Simulation summary

## Ga3PSb2 (P3m1), +4.5% shear deformation between [0001] and [11-20]
optB86b-vdW results
average DOS within approximately ±0.2 eV of the Fermi level: 0.051 states/eV per atom

## ZrV5Sn2 (P-4m2)
DFT-PBEsol results
average DOS within approximately ±0.2 eV of the Fermi level: 1.150 states/eV per atom

## V2MoCr (Fm-3m), [110] axis strained uniaxially by +0.75%
BLYP results
average DOS within approximately ±0.2 eV of the Fermi level: 0.855 states/eV per atom
mean carrier speed at the Fermi energy: 5.123 10⁵ m/s
strain energy: 0.290 meV atom⁻¹
uniaxial stress (tension positive): 0.835 GPa

## CuIn (P63/mmc), [1-100] axis strained uniaxially by -1.5%
r2SCAN+D3(BJ) results
average DOS within approximately ±0.2 eV of the Fermi level: 0.418 states/eV per atom
mean carrier speed at the Fermi energy: 10.51 10⁵ m/s
strain energy: 0.778 meV atom⁻¹
uniaxial stress (tension positive): -0.723 GPa

## B2 CoSi
DFT-r2SCAN results
average DOS within approximately ±0.2 eV of the Fermi level: 0.473 states/eV per atom
mean carrier speed at the Fermi energy: 2.729 10⁵ m/s
spin polarization near the Fermi level: -63.83 %
maximum local spin moment: 0.970 μB

## Pd2P (Fm-3m), using the Cu2P cell parameters
DFT-PBEsol results
average DOS within approximately ±0.2 eV of the Fermi level: 0.598 states/eV per atom
mean carrier speed at the Fermi energy: 6.277 10⁵ m/s
direction-averaged Drude plasma frequency: 7.354 eV
mean ρ_0 × λ over crystal directions: 6.502 10⁻¹⁶ Ω m²

## Ta2NbWRu2 (Cmmm), at 10 GPa
DFT-HSE06 results
average DOS within approximately ±0.2 eV of the Fermi level: 0.363 states/eV per atom

## TaWGeSi3 (P4mm), -0.8% biaxial strain in the (100) plane
DFT-PBEsol results
average DOS within approximately ±0.2 eV of the Fermi level: 0.229 states/eV per atom
strain energy: 2.146 meV atom⁻¹
half-trace of the in-plane stress tensor (compression negative): -3.114 GPa

## ZrTa3C4 (I4/mmm)
DFT-PBEsol results
average DOS within approximately ±0.2 eV of the Fermi level: 0.294 states/eV per atom
polycrystalline shear modulus in the Voigt-Reuss-Hill approximation: 218.8 GPa
Hill-averaged Young's modulus: 533.8 GPa
elastic stiffness c11: 702.5 GPa
elastic stiffness c12: 126.6 GPa
elastic stiffness c13: 122.7 GPa

## Mg2ScPd2 (C2/m), [001] axis strained uniaxially by +0.8%
HISS+SOC results
remark: doubtful: it relaxed to a cell whose proportions differ from the given one's by over 8%
average DOS within approximately ±0.2 eV of the Fermi level: 0.322 states/eV per atom
strain energy: 0.301 meV atom⁻¹
uniaxial stress (tension positive): 0.683 GPa

## SrYPt2 (Amm2), using the CaYPt2 cell parameters
DFT-HSE06 results
average DOS within approximately ±0.2 eV of the Fermi level: 0.384 states/eV per atom
mean carrier speed at the Fermi energy: 5.726 10⁵ m/s

## Zr6IrPd (I4/mmm), using the Ti6IrPd cell parameters
rVV10 results
average DOS within approximately ±0.2 eV of the Fermi level: 0.739 states/eV per atom

## SrZn2AgGa (I4mm), using the SrZn2InGa cell parameters
rev-vdW-DF2 results
average DOS within approximately ±0.2 eV of the Fermi level: 0.518 states/eV per atom

## RhPt2Sn (P4/mmm), [110] axis strained uniaxially by +2.4%
DFT-r2SCAN results
average DOS within approximately ±0.2 eV of the Fermi level: 0.629 states/eV per atom
mean carrier speed at the Fermi energy: 2.962 10⁵ m/s
strain energy: 6.983 meV atom⁻¹
uniaxial stress (tension positive): 5.294 GPa

## BaLa2Au (P4mm)
optPBE-vdW results
average DOS within approximately ±0.2 eV of the Fermi level: 1.360 states/eV per atom
mean carrier speed at the Fermi energy: 2.622 10⁵ m/s

## PdSb2 (Fm-3m)
WC results
average DOS within approximately ±0.2 eV of the Fermi level: 0.323 states/eV per atom
mean carrier speed at the Fermi energy: 7.003 10⁵ m/s